crystal  space group  method  remark  mean distance between the niobium site and the 6 closest atoms [Å]
NbPtSe2Te2  Pm  PBE+D3(BJ)  -  2.706
Nb3SnS6Se2  Pm  PBE+D3(BJ)  -  2.522
NbZr2TiO8  C2/m  GGA-PBEsol  -  2.015
NbMo3S6Se2  Pm  r²SCAN+D3(BJ)  -  2.479
NbZrTi2O8  Imm2  GGA-PBE  doubtful  2.013